| formula | symmetry | functional | result |
|---|---|---|---|
| Sc3Zr3CuTe2 | P-62m | r2SCAN meta-GGA | elastic tensor component C11 165 GPa; elastic tensor component C12 73.2 GPa; elastic tensor component C13 52.0 GPa; elastic tensor component C33 132 GPa; elastic tensor component C44 60.0 GPa |
| Al10Mn2Sc | Cmcm | r2SCAN meta-GGA | elastic tensor component C11 189 GPa; elastic tensor component C12 42.1 GPa; elastic tensor component C13 44.6 GPa; elastic tensor component C22 209 GPa; elastic tensor component C23 40.1 GPa; elastic tensor component C33 184 GPa |
| Sr2ZnSe3O9 | P-1 | r2SCAN meta-GGA | elastic tensor component C11 66.4 GPa; elastic tensor component C12 32.7 GPa; elastic tensor component C13 39.0 GPa; elastic tensor component C22 70.1 GPa; elastic tensor component C23 36.0 GPa; elastic tensor component C33 78.8 GPa |
| Ni2V3WP6O24 | P1 | r²SCAN+U | elastic tensor component C45 -8.1 GPa; elastic tensor component C46 4.5 GPa; elastic tensor component C56 5.6 GPa |
| Zr2S3 | C2/m | r2SCAN meta-GGA | elastic tensor component C11 157 GPa; elastic tensor component C12 41.9 GPa; elastic tensor component C13 56.2 GPa; elastic tensor component C22 161 GPa; elastic tensor component C23 59.8 GPa; elastic tensor component C33 126 GPa |
| RhIrPd | P-3m1 | r2SCAN meta-GGA | elastic tensor component C11 492 GPa; elastic tensor component C12 191 GPa; elastic tensor component C13 152 GPa; elastic tensor component C33 455 GPa; elastic tensor component C44 90.8 GPa; elastic tensor component C14 27.3 GPa |
| C6H6N2O2 | P21/c | r²SCAN+rVV10 | elastic tensor component C44 7.5 GPa; elastic tensor component C55 11.7 GPa; elastic tensor component C66 18.9 GPa; elastic tensor component C15 -2.5 GPa; elastic tensor component C25 0.3 GPa; elastic tensor component C35 -14.4 GPa |
| Pt2Ca3 | R-3 | r2SCAN meta-GGA | elastic tensor component C15 -1.2 GPa |
| C14H14N2O | P-1 | r²SCAN+rVV10 | elastic tensor component C45 -0.9 GPa; elastic tensor component C46 0.4 GPa; elastic tensor component C56 1.3 GPa |
| Mn4V5Ti | P4/mmm | r2SCAN meta-GGA | elastic tensor component C11 173 GPa; elastic tensor component C12 20.6 GPa; elastic tensor component C13 43.4 GPa; elastic tensor component C33 227 GPa; elastic tensor component C44 69.6 GPa; elastic tensor component C66 66.5 GPa |
| Ti2VO5(OH) | P21/c | r²SCAN+U | elastic tensor component C44 89.7 GPa; elastic tensor component C55 76.4 GPa; elastic tensor component C66 77.5 GPa; elastic tensor component C15 -8.4 GPa; elastic tensor component C25 25.8 GPa; elastic tensor component C35 -16.9 GPa |
| NiNbZrSi2 | C2/m | r2SCAN meta-GGA | elastic tensor component C11 301 GPa; elastic tensor component C12 144 GPa; elastic tensor component C13 107 GPa; elastic tensor component C22 290 GPa; elastic tensor component C23 123 GPa; elastic tensor component C33 337 GPa |
| BaPt4Sn12 | Im-3 | r2SCAN meta-GGA | elastic tensor component C11 139 GPa; elastic tensor component C12 54.9 GPa; elastic tensor component C44 9.8 GPa |
| Ti2HfN | Cmmm | r2SCAN meta-GGA | elastic tensor component C44 58.8 GPa; elastic tensor component C55 112 GPa; elastic tensor component C66 113 GPa |
| TaCo2B4 | Immm | r2SCAN meta-GGA | elastic tensor component C44 214 GPa; elastic tensor component C55 205 GPa; elastic tensor component C66 217 GPa |
| In3Y2LaTe6 | C2/m | r²SCAN+rVV10 | elastic tensor component C11 58.5 GPa; elastic tensor component C12 15.2 GPa; elastic tensor component C13 23.2 GPa; elastic tensor component C22 58.2 GPa; elastic tensor component C23 22.9 GPa; elastic tensor component C33 54.2 GPa |